Calculated properties

- β-Si3N4, carbon on the silicon site complexed with titanium on the silicon site, net spin 0 μB at charge 0 and 1 μB at charge -1, in a metastable form at charge 0: HSE06 charge-state transition level (0/-1) referenced to the VBM 3.09 eV, charge-state transition level (0/-1) under the CBM 2.68 eV
- ZnO:P (P63mc, [P] = 2.6×10²¹ cm⁻³, 6.25% of Zn sites), periodic array of neutral dopants, at the undoped r2SCAN lattice, site symmetry m, no spin-orbit coupling: LAK on r2SCAN geometries (remark: not checked against measurements) E_F relative to the CB edge (undoped host, rigid bands, equal number of added electrons) 1.737 eV, N(E_F) of the undoped host with rigid bands filled to the same electron concentration 3.3e+21 per eV per cm³
- pristine (-111) facet of m-HfO2, surface Hf atom (bonded to 6 O and H; 0.9 Å below the adsorbate-free surface's top heavy atom; one of 2 alike) beside intact adsorbed trisilylamine, coverage 0.76 per nm²: PBEsol ΔSCF on r2SCAN+rVV10 geometries (remark: its lab check passed, but had no case like this; its calibration, in a metal, may not carry over; at best metastable, as a reacted form is lower; less sure for a transition metal in a compound) E_B(Hf 4f7/2) (adsorbate-free surface E_vac = 0, calibrated to one experimental line) 21.28 eV
- α-Al2O3 [R-3c], Ga on Al's site next to interstitial Cu, charge 0, spin 1/2, about C3 symmetry, nucleus: O with 3 Al at 1.80 to 1.90 Å and 1 Cu at 2.16 Å, 2.31 Å from the atom with the most spin, mean of 3 alike: r2SCAN on HSE06 geometries (remark: this charge is never the stable one; in a test radical the isotropic part was over 25% off the all-electron value) a_iso(¹⁷O) -146 MHz, anisotropic part b of the ¹⁷O hyperfine interaction (A∥ = a_iso + 2b) -17.7 MHz
- HCl-dosed α-quartz SiO2(0001) (9.7 geminal silanols nm⁻², 2.8 HCl nm⁻²), one impact of a neutral 25 eV Ar atom, incident along the normal, aimed at a point 0.1 Å from the highest Si atom, on a line that passes 1.83 Å from H 1.2 Å above the top and 1.46 Å from H 0.7 Å above the top, slab at 0 K, depths below the host's highest atom, negative above it: r2SCAN molecular dynamics (remark: the total energy wasn't well conserved; one trajectory, not a mean) kinetic energy (KE) of the bombarding particle after 38.7 fs 14.06 eV, kinetic energy (KE) of the bombarding particle after 48.8 fs 3.82 eV, kinetic energy (KE) of the bombarding particle after 72.2 fs 1.10 eV, kinetic energy (KE) of the bombarding particle after 123.5 fs 1.21 eV, kinetic energy (KE) of the bombarding particle after 199.5 fs 1.19 eV, kinetic energy (KE) of the bombarding particle after 250.7 fs 1.20 eV
- Si DB backed by three Si atoms near the Si(001)/Al2O3 interface, 0.5 Å into the Si from interface 2, the lower (001) face of Si against Al2O3, total charge 0, reaction: among the atoms of Si-Cl + H2O, a step that breaks Si-Cl, Al-O and O-H and forms Si-O, Al-Cl and O-H: r2SCAN + harmonic transition-state theory (remark: one path at one site in one model; a more direct path may be much lower; the products have a lower arrangement; only H's modes are counted, with one too many at the saddle; no tunnelling; not checked against measurements) factor by which the reverse reaction is faster with hydrogen than with deuterium at 125 °C 0.9, factor by which the reverse reaction is faster with hydrogen than with deuterium at 400 °C 0.9
- MoS2, S primary knock-on atom (PKA), 2H polytype, bonded to 3 Mo, 150-atom cell at 0 K, at r2SCAN+rVV10's lattice, kicked about 3° off [0001], 47° from pointing at a bonded neighbour, on a line that passes 0.2 Å from the S atom 3.1 Å ahead, one trajectory after a recoil of 32.6 eV: r2SCAN molecular dynamics instantaneous KE of the primary recoil (t = 444.5 fs) 0.11 eV, instantaneous KE of the primary recoil (t = 663.16 fs) 0.40 eV
- zinc-blende InP, boron on the phosphorus site, neutral, 2 unpaired electrons, 1e20 defects/cm³: r2SCAN + T-matrix and Boltzmann transport (remark: this method missed its lab check; leaves out scattering by the defect's spin or reorientation; rough, as its electronic state depends on the k-points; sensitive to a small gap between the defect's levels) relative reduction in κ_ph (300 K) 74 %, additional thermal resistivity at room temperature 44 m K/kW
- cubic Sc2O3, hydrogen interstitial, charge -1, C3 symmetry, local vibrational mode: the highest of 2, 2-fold degenerate: HSE06 at r2SCAN's lattice harmonic mode frequency ω (80-site supercell, Brillouin zone sampled at one point) 1295 1/cm
- a-InGaZnO (In:Ga:Zn = 3:1:1), O atom (bonded to 4 In; 2.62 Å from the defect) at interstitial H (charge +1; as a hydroxyl; nearest metals In at 2.6 Å, Ga at 2.7 Å, In at 2.7 Å, In at 2.9 Å and In at 3.0 Å): HSE06 on r2SCAN geometries (remark: such values missed their lab check; a learned potential made the glass) ¹⁷O quadrupolar coupling constant C_Q -3.42 MHz
- (SH + H)/Ge(100)-(2×1) with one pair on every dimer and all pairs oriented alike along the row, band of the Ge-H stretch of GeH bonded to three Ge (4 modes per cell) at the reacting site after the step S-H* + HfCl4 → S-HfCl3* + HCl, 1.3 nm² cell: r2SCAN+rVV10 (remark: the product may have lower forms) lowest harmonic frequency in the band 2095 1/cm, highest harmonic normal-mode frequency within the band 2115 1/cm
- cubic Y2O3 [Ia-3], cobalt on the yttrium site, in its lowest form at each charge: r2SCAN (remark: the supercell may bias an open shell's anisotropy; not checked against measurements) lowest (most negative or least positive) strain derivative of the formation energy among defect orientations, (001) biaxial tension, charge state -2, Fermi level at the valence band maximum -46 meV/%, biaxial strain coefficient of the defect formation energy ((001) plane, tensile positive), highest value over all orientations, charge state -2, Fermi energy at the valence-band edge -15 meV/%, lowest slope of formation energy vs. tensile strain among defect orientations, uniaxial stress along [110], charge -2, Fermi level at the valence band maximum -44 meV/%, upper limit over orientations of the formation energy vs. tensile strain slope, uniaxial stress along [110], charge -2, Fermi energy at the valence band edge 26 meV/%